ωB97M-V//r²SCAN+rVV10 gives Si(nPr)Cl3 adsorbed on hydroxylated α-Al2O3(0001), with 15.3 bridging OH per nm² (coverage 0.73 per nm², intact) (remark: not checked against measurements) an adsorption energy (negative if bound) of -0.77 eV.
CCSD(T)//ωB97X-D3(BJ) predicts that electron-attachment-induced SH loss from gas-phase In(SH)3 giving In(SH)2⁻ (remark: not checked against measurements) has a thermochemical onset at 0 K of 0.38 eV.
HSE06 on r²SCAN geometries gives an O atom (bonded to 1 In, 1 Ga and 2 Zn; 3.76 Å from the defect) at an O vacancy holding one H (charge +1; as H on metal; the missing O was bonded to 1 Ga and 2 Zn; nearest metals Ga at 1.7 Å, Zn at 2.0 Å, Ga at 3.0 Å, Zn at 3.1 Å and Ga at 3.7 Å) in low-density a-InGaZnO4 (ρ = 5.53 g/cm³) (remark: such values missed their lab check; a learned potential made the glass) a C_Q(¹⁷O) of 2.45 MHz.
ωB97M-V//r²SCAN+rVV10 predicts that the reaction O-SiMe3* + Sn(NMe2)4 → O-Sn(NMe2)3* + SiMe3(NMe2) (inhibitor's displacement; following O-H* + SiMe3(NMe2) → O-SiMe3* + HNMe2; the grafted Si is bonded to one O of the surface) on α-cristobalite SiO2(101) with 4.9 single silanols per nm² (1.63 nm² cell) (remark: not checked against measurements; a lower path may exist; includes a rearrangement after desorption) has an overall kinetic barrier for reaction and desorption (largest cumulative climb between any state and a later one) of 2.20 eV.